According to r2SCAN+U shifted to the HSE06 gap, Rb3Cd2NiF9 in P-3m1, No. 164 has a long-wavelength index of refraction of 1.52, an optical dielectric constant of 2.32, a real refractive index (589 nm) of 1.53, a Δn(λ → ∞) of 0.001, a birefringence (λ = 589 nm) of 0.001 and an Abbe value of 72.